Computed values

Compound	Symmetry	System	Theory	Remark	Top optical phonon [cm-1]
InAlWO6	P-31c	-	PBEsol	without LO-TO splitting	807
CsNbS$_3$	Amm2, no. 38	-	PBEsol	without LO-TO splitting	470
Sc2In3N5	Imm2	-	MACE-MPA-0 (machine-learned potential)	without LO-TO splitting	601
Al$_6$AsP$_5$	P$\bar{4}$m2, no. 115	-	SOGGA11	without LO-TO splitting	469
Ga$_2$NP	P3m1, no. 156	-	PET-OMat-S+D3(BJ) (machine-learned potential)	without LO-TO splitting	614
Cu7Te	Fm-3m	-	GFN1-xTB (tight binding)	without LO-TO splitting	178
2H-chromium disulfide	-	sheared by +1.8% between the [11$\bar{2}$0] and [0001] axes	LDA	without LO-TO splitting	533
HfCu3S4	P-43m	on the lattice of HfAg3S4	PET-OMat-S (machine-learned potential)	without LO-TO splitting	383
HgZn4Te5	I-4m2	at 4 GPa	HSE06	without LO-TO splitting	212
hR24-tungsten triboride	-	-	PBEsol	without LO-TO splitting	984
Au2CrO2	P-3m1	+1% biaxial strain in the (0001) plane	CHGNet 0.3.0 (machine-learned potential)	without LO-TO splitting	484
Au$_2$S$_3$SnTeZn	Cm, no. 8	-	PET-MAD-S 1.6 (machine-learned potential)	without LO-TO splitting	332
MoRu$_2$W	Pmmm, no. 47	-	optPBE-vdW	without LO-TO splitting	215
SrCuSi	I41md	-	PBEsol	without LO-TO splitting	280
Zr2TiAu	P42/mmc	-	EAM (force field)	without LO-TO splitting	322
LaNiSi	I4$_1$md, no. 109	-	PBEsol	without LO-TO splitting	324
In5GaAs2Sb4	C2	+4.5% biaxial strain in the (001) plane, other dimensions held	PET-OMAD-S (machine-learned potential)	without LO-TO splitting	188
IrNbTaV	F$\bar{4}$3m, no. 216	keeping the TiTaNbIr lattice	r2SCAN	without LO-TO splitting	221
AlCu$_2$W	P4/mmm, no. 123	-	PET-OMAD-S (machine-learned potential)	doubtful: it relaxed to a cell whose proportions differ from the given one's by over 8%; without LO-TO splitting	288
CHfNZr	I$\bar{4}$m2, no. 119	-	MACE-MPA-0 (machine-learned potential)	without LO-TO splitting	594
AlInK$_2$Te$_4$	I$\bar{4}$2m, no. 121	-	r2SCAN	without LO-TO splitting	303
AlCuF$_4$	I$\bar{4}$, no. 82	-	HSE06	doubtful: it relaxed to a cell whose proportions differ from the given one's by over 8%; without LO-TO splitting	783
Sr3Sc2O7	I4/mmm	-	r2SCAN	without LO-TO splitting	585
CHf$_2$S	R3m, no. 160	-	PET-OMat-S (machine-learned potential)	without LO-TO splitting	599